First-principles data

a (0 1 0)-oriented AgAl3 surface [#166] (4.3 Å slab) was studied in r2SCAN meta-GGA, where its electronic DOS in a window of about ±0.2 eV centered on the Fermi energy equals 0.374 states/eV per atom.
Within PET-MAD-S 1.6+D3(BJ) (machine-learned potential), SnPtS2Se2 [C2/m] is found to have a lowest zone-centre optic mode frequency (negative when imaginary) of 87.84 cm^-1.
Within HSE06@PBE, chlorine-site selenium (Se(Cl)) (7-fold site) in Cl3Cs2Li [#11] (1 of 12 replaced) is found to have a theoretical largest gap near EF of 3.065 eV, a theoretical energy gap between occupied and unoccupied states of 1.582 eV, a net μ_spin per cell of 1 μB and a largest atomic spin magnetic moment of 0.356 μB.
A 2D sheet of gamma-GaSe (2L) was studied in r2SCAN meta-GGA, where its electron affinity equals 3.77 eV. Experiment gives GaSe (phase not stated) an electron affinity of 3.35 eV.
a (1 1 0)-oriented Heusler GeLiPd2 surface [#225] (4.2 Å slab) was studied in PET-MAD-S 1.6 (machine-learned potential), where its E_surf equals 0.86 J m-2.
LaO7Si2Y [#5] was studied in PBE0, where its theoretical Eg equals 7.36 eV.
Within DFT-LDA, a (1 1 1)-oriented L12 Fe3Ge surface (10.5 Å slab) is found to have a net spin moment of 1.73 μ_B/atom.
a (1 1 0)-oriented NaCl-type BrNa surface (16.7 Å slab) was studied in DFT (PBEsol), where its E_surf equals 0.29 J m-2. As measured, BrNa (Fm-3m) has a surface energy of 0.178 J/m² ((001) face, extrapolated to 0 K, cleavage or contact angle).